Computed values

Calculations on ZnCrP$_2$O$_7$ in No. 2 with r²SCAN+U yield a T$_{ord}$ (mean field) of 20 K and a θ$_{CW}$ of -8.4 K.

Calculations on TiV$_4$Fe in No. 12 with r²SCAN yield a magnetization M of 0.0 Bohr magnetons per atom.

Calculations on Pd$_8$Zn$_2$In in No. 71 with r²SCAN yield a ρλ product along the least favorable axis of 15.7 ×10⁻¹⁶ Ω m².

With r²SCAN, we obtain for V2Pd8As in Immm a V-3d N(E$_F$) per eV per V atom of 1.61, a Pd-4d N(E$_F$) per eV per Pd atom of 0.29, an As-4s N(E$_F$) per eV per As atom of 0.039 and an As-4p N(E$_F$) per eV per As atom of 0.19.

Calculations on Fr$_2$VCl$_5$ in No. 123 with r²SCAN+U+rVV10 yield a T$_{ord}$ (mean field) of 32 K, a θ$_{CW}$ of -32 K, a total magnon bandwidth W$_{mag}$ of 8.2 meV, a highest magnon speed of 6.2 km s⁻¹ and a lowest magnon propagation speed of 0.92 km s⁻¹.

With r²SCAN, we obtain for Mg$_3$Ir$_8$B$_6$ in No. 69 a reflectivity at 450 nm of 45 %, a reflectivity at 550 nm of 46 %, a reflectivity at 633 nm of 50 % and a reflectivity at 650 nm of 51 %.

Calculations on BaCl$_2$·2H$_2$O in No. 14 with r²SCAN shifted to the HSE06 gap yield a n (λ = 589 nm, E at 11° to a) of 1.67, a n (E ∥ b, λ = 589 nm) of 1.68 and an index of refraction at 589 nm for light polarized 32° from the c-axis of 1.70. Experiment gives it a refractive index of 1.646 (monoclinic, anisotropic crystal).

Calculations on K$_3$AmSb$_2$O$_6$ in No. 164 with HSE06 yield a calculated band gap of 2.8 eV.

Calculations on Sr$_2$Pd$_3$InAs$_4$ in No. 115 with r²SCAN yield a centre of gravity of the occupied As 4s states with respect to the Fermi energy of -11.28 eV, an As 4p PDOS per atom integrated over occupied states of 3.8 and a centre of gravity of the occupied As 4p states with respect to the Fermi energy of -3.60 eV.

With r²SCAN, we obtain for LiCu$_2$PdCl$_6$ in No. 1 an average volume per atom of 21 Å³ per atom.

Calculations on HfNb$_2$Pd in No. 99 with r²SCAN yield an average Bader volume per Hf atom of 15.5 Å3, an average Bader volume per Nb atom of 17.8 Å3 and an average Bader volume per Pd atom of 21.3 Å3.

Calculations on ScRu$_6$Ga$_5$ in No. 65 with r²SCAN yield a Sc-3d N(E$_F$) per eV per Sc atom of 0.21, a Ru-4d N(E$_F$) per eV per Ru atom of 1.34, a Ga-4s N(E$_F$) per eV per Ga atom of 0.023 and a Ga-4p N(E$_F$) per eV per Ga atom of 0.15.

With r²SCAN, we obtain for Ta$_4$NiGe in No. 97 a Ta 5d PDOS per atom integrated over occupied states of 4.0, a centre of gravity of the occupied Ta 5d states with respect to the Fermi energy of -2.18 eV, a Ni 3d PDOS per atom integrated over occupied states of 8.7, a centre of gravity of the occupied Ni 3d states with respect to the Fermi energy of -2.56 eV, a Ge 4s PDOS per atom integrated over occupied states of 1.2 and a centre of gravity of the occupied Ge 4s states with respect to the Fermi energy of -10.07 eV.

With r²SCAN, we obtain for LaZrP$_2$ in No. 166 an imaginary part of the interband dielectric function at 3 eV of 9.8 and an imaginary part of the interband dielectric function at 5 eV of 9.9.

Calculations on Zr$_4$PS$_5$ in No. 12 with r²SCAN yield a formation energy from the elements of -1.8 eV atom⁻¹.

Calculations on Cu2ZrSn in P63/mmc with r²SCAN yield an average volume per atom of 17 Å³ per atom.

Calculations on RhPt$_8$ in No. 139 with r²SCAN yield an average volume per atom of 15 Å³ per atom.

With r²SCAN, we obtain for ScZrP in No. 62 a magnetization M of 0.0 Bohr magnetons per atom.

Calculations on KYPo2 in R-3m with r²SCAN+rVV10 yield an average Bader volume per K atom of 22.7 Å3, an average Bader volume per Y atom of 17.4 Å3 and an average Bader volume per Po atom of 54.6 Å3.

With r²SCAN, we obtain for Ta$_7$Ir$_6$B$_8$ in No. 175 an unscreened Drude plasma frequency ħω_p of 3.11 eV, a minimum Drude plasma frequency over polarization directions of 2.06 eV, an α$_s$ (opaque sample) of 39 %, a visible transmittance T$_{vis}$ at a film thickness of 10 nm of 19 %, a hyperbolic window width of 0.00 eV and a mean imaginary dielectric constant ε₂ due to interband transitions at wavelengths of 800 to 2500 nm of 49.

With r²SCAN+rVV10, we obtain for Sr$_2$TeCl$_2$ in No. 164 a distance to the convex hull of 16 meV/atom, an atomisation energy per atom of 4.36 eV atom⁻¹, a density ρ of 3.93 g/cc and an energy of formation including the spin-orbit interaction of -2.556 eV atom⁻¹.

Calculations on LaZrNi8B2 in P6/mmm with r²SCAN yield a Zr quadrupolar coupling constant C$_Q$ (absolute value) of 27.6 MHz, a Zr NQR frequency ν$_{NQR}$ (highest line) of 8.29 MHz, an electric field gradient V$_{zz}$ at B of -0.59 ×10²¹ V/m², a quadrupole asymmetry parameter for boron of 0.00, a B quadrupolar coupling constant C$_Q$ (absolute value) of 0.582 MHz and a B NQR frequency ν$_{NQR}$ (highest line) of 0.291 MHz.

Calculations on Sc$_2$CoNi$_3$ in No. 166 with r²SCAN yield a Sc magnetic moment of -0.19 μ_B, a Co magnetic moment of 1.37 μ_B and a Ni magnetic moment of 0.23 μ_B.

With r²SCAN, we obtain for Mg$_2$RhGa$_8$ in No. 123 an electronic density of states at the Fermi level N(E$_F$) of 0.35 per eV per atom.